Simulation summary

Q: What does DFT (r2SCAN) give for Ag2TaNbO6 (R3)?
A: The crystallographic density Dx is 7.98 g/cm^3, the decomposition energy (negative if stable) is 10 meV/atom and the cohesive energy is 5.87 eV per atom.

Task: estimate the DFT (PBEsol) result for tetragonal Mg3Hg4Pb (P4/mmm).
Answer: crystallographic density Dx 10.29 g/cm^3 and N(EF) 0.30 per eV per atom

Task: estimate the r²SCAN+rVV10 result for trigonal ZnTe (P-3m1).
Answer: crystallographic density Dx 5.67 g/cm^3 and cohesive energy 2.52 eV per atom
In the lab, ZnTe (F-43m) shows a cohesive energy of 109 kcal/mol. In the lab, ZnTe (cubic, F-43m) shows a density of 5.72 g/cm³ (298 K).

Q: What does DFT (PBEsol) give for tetragonal Ba5Mg30P7 (P4/mmm)?
A: The crystallographic density Dx is 2.70 g/cm^3 and the N(EF) is 0.32 per eV per atom.

Task: estimate the DFT (r2SCAN) result for cubic CaMgCu4 (F-43m).
Answer: crystallographic density Dx 5.70 g/cm^3, cohesive energy 3.35 eV per atom and N(EF) 0.546 per eV per atom

Task: estimate the r²SCAN+rVV10 result for PbBr2 (C2/m).
Answer: crystallographic density Dx 6.35 g/cm^3 and cohesive energy 3.03 eV per atom
Experimentally, PbBr2 (Pnma) has a density of 6.66 g/cm³ (298 K) and a cohesive energy of 2.4 eV per atom.

Task: estimate the r²SCAN+rVV10 result for BiPtNbO5 (Pm).
Answer: crystallographic density Dx 8.18 g/cm^3, decomposition energy (negative if stable) 143 meV/atom and cohesive energy 5.46 eV per atom

Q: What does r²SCAN+rVV10 give for triclinic PbGa2SiS6 (P1)?
A: The crystallographic density Dx is 4.13 g/cm^3, the decomposition energy (negative if stable) is 19 meV/atom and the cohesive energy is 4.02 eV per atom.